Computed values

PBE0-D3(BJ) on r2SCAN+rVV10 geometries gives the reaction Ge-Ge + HF → Ge-F + H-Ge of one molecule with one Ge-Ge bond in amorphous GeSe network (at one representative 2.53 Å bond, attacked Ge coordinated to 2 Se and 2 Ge, leaving Ge coordinated to 2 Se and 2 Ge at 95°, 108° and 139° to that bond) (remark: a learned potential made the glass) a calculated zone-center band gap of the bare supercell before adding the molecule of 1.99 eV, a calculated supercell band gap at Γ with the unreacted molecule nearby of 1.99 eV, a calculated E_g(Γ) at the transition state of 1.68 eV and a calculated E_g (supercell, Γ, product state) of 1.75 eV.

PBE0-D3(BJ) on r2SCAN+rVV10 geometries predicts that the reaction Sr-O + H2 → Sr-H + H-O of one molecule with one Sr-O bond in amorphous SrTiO3 network (at a representative 2.48 Å Sr–O bond, with the attacked Sr coordinated by 6 O, and the leaving O by 1 Ti and 3 Sr at 99°, 110° and 149° to that bond) (remark: a learned potential made the glass; reducing the cations instead may be far more favourable; the attacked bond doesn't fully break) has a calculated E_g(Γ) at the transition state of 4.88 eV and a calculated E_g (supercell, Γ, product state) of 4.83 eV.

r2SCAN+rVV10 predicts that the reaction La-O + HBr → La-Br + H-O of one molecule with one La-O bond in amorphous LaAlO3 network (at a 2.32 Å bond chosen for low product energy, attacked La: 6 O, leaving O: 4 La at 108°, 112° and 126° to the bond) (remark: a learned potential made the glass) has a calculated zone-center band gap of the bare supercell before adding the molecule of 4.14 eV.